tetragonal AuNi5Te8 [I-4m2, No. 119] by r2SCAN -> lattice parameter along the a axis 7.678 Å, length of lattice vector c 10.86 Å
hexagonal Na2AgAuTe2 [P-6m2, No. 187], (11-20) surface, 9.3 Å film by PBEsol -> IP 5.22 eV
rhombohedral Y2Hf3Zn2 [R3m, No. 160], In on the Zn site (next to 4 Hf, 4 Y and 3 Zn), 1 in 8 by PBEsol -> energy of substitution 0.03 eV
trigonal HfZrAsP [P-3m1, No. 164], (11-20) surface, 3.7 Å film by rev-vdW-DF2 (remark: doubtful: it includes the strain energy of another functional's geometry) -> specific surface energy 1.54 J m⁻²
tetragonal ErAu4 [I4/m, No. 87], (110) surface, 4.7 Å film by PBEsol -> mean nearest-neighbour distance 2.830 Å, vertical distance between the film's topmost and bottommost nuclei 3.123 Å, smallest interatomic separation 2.795 Å
CaWO4 [C2/c] by DD-RSH-CAM -> calculated max. energy gap near EF 7.500 eV, calculated gap between the highest occupied and lowest unoccupied levels 7.500 eV
Hf3TiPd2 [P4mm] by SG4 -> electronic density of states near the Fermi level (within about 0.2 eV) 0.650 states/eV per atom
tetragonal MoPtPdNi [P4mm, No. 99], (110) surface, 5.7 Å film by r2SCAN -> mean nearest-neighbour distance 2.556 Å, vertical distance between the film's topmost and bottommost nuclei 3.961 Å, smallest interatomic separation 2.475 Å
tetragonal NbMoNi2Al4 [P-4m2, No. 115], neutral Ni-on-Al antisite defect (next to 4 Al, 4 Nb and 4 Ni), 32-atom cell by r2SCAN -> electronic density of states near the Fermi level (within about 0.4 eV) 0.764 states/eV per atom
hexagonal barium titanate, Ag on the Ti site (site 1 of 2), 1 in 6 by r2SCAN -> lattice parameter along the a axis 5.763 Å, length of lattice vector c 14.05 Å, average distance from the impurity site to the 6 nearest atoms 2.091 Å, change in cell volume per atom 1.977 %
monoclinic Sc3Se2S2 [C2/m, No. 12] by r2SCAN-L -> calculated bandgap energy 0.00 eV
Pt2Pd2Ni5 [C2/m], (100) surface, 15.6 Å film by N12 -> electronic density of states near the Fermi level (within about 0.2 eV) 1.621 states/eV per atom, spin polarization near the Fermi level -60.54 %, highest spin moment of any atom 0.704 μB